| Crystal | Symmetry | System | experiment | Theory | Remark | CBM effective mass [m_e] |
|---|---|---|---|---|---|---|
| ordered BaZr₀.₅Ti₀.₅O₃ | No. 123 | +3% equibiaxial strain in (001) | - | GGA-PBEsol | doubtful | 0.72 |
| SnPtS₂Se₂ | - | two-dimensional crystal, +0.8% equibiaxial in-plane strain | - | PW91 | - | 0.54 |
| Si₂GeO₆ | No. 21 | +2% equibiaxial strain in (010) | - | r²SCAN | - | 0.53 |
| ordered Ge₀.₁₈₇₅Si₀.₈₁₂₅ | No. 8 | +2% strain applied along the [100] axis | - | r²SCAN | - | 0.31 |
| Ga2Al3AsSb4 | Imm2 | - | - | rSCAN | - | 0.16 |
| alpha-ZrNBr | - | +1.6% equibiaxial strain in (001) | - | PBE+D3(BJ) | doubtful | 0.44 |
| ZrSi2O6 | C222 | at 4.5 GPa | - | DFT-LDA | - | 0.55 |
| Ba3ReH7 | P63/mmc | - | - | GGA-PBE | - | 1.71 |
| ordered Sr₀.₅Ca₀.₅SnO₃ | No. 123 | - | - | WC | - | 0.19 |
| ordered Hf₀.₅Ti₀.₅O₂ | No. 109 | +0.75% equibiaxial strain in (001) | - | DFT-LDA | - | 1.12 |
| Sr₂SeSO₆ | No. 6 | - | - | GGA-PBEsol | - | 0.88 |
| calcite CaCO₃ | - | - | - | r2SCAN+rVV10 | - | 1.72 |
| CuSbTeSe | R3m | - | - | r²SCAN | doubtful: the gap is so narrow that the bands may be inverted | 0.06 |
| ordered MoSe₁.₅Te₀.₅ | No. 156 | (0001)-plane biaxial strain: +1.6%, cell clamped out of plane | - | DFT-LDA | - | 0.71 |
| CsKSnCl₆ | No. 216 | - | - | WC | - | 0.61 |
| Sr₂ZrSnO₆ | No. 123 | - | - | optB88-vdW | - | 0.32 |
| Rb₂VNbO₆ | No. 225 | - | - | GGA-PBEsol | doubtful | 0.37 |
| ordered Ga₀.₈Al₀.₂P | No. 44 | -1.2% equibiaxial strain in (001) | - | revPBE+D3(BJ) | - | 0.34 |
| SbAsTa₂O₈ | No. 1 | - | - | GGA-PBEsol | - | 1.53 |
| NaCa₂Nb₃O₁₀ | No. 123 | - | - | PW91 | - | 0.46 |
| SnGeSi2O8 | Imm2 | +1.5% uniaxial strain along [010] | - | GGA-PBEsol | - | 0.30 |
| CsPbBr₃ | No. 38 | +2.4% strain applied along the [010] axis | - | GGA-PBEsol | doubtful: the result may have an error that comes from the set-up or the analysis | 0.26 |
| ordered Ga₂.₅Al₂.₅C₃N | No. 156 | - | - | GGA-PBEsol | - | 0.37 |
| 21R-SiC | No. 160 | +1% equibiaxial strain in (0001) | unstrained SiC (α, P63mc): electron mass = 0.6 m_e (averaged effective mass) | RPBE | - | 0.45 |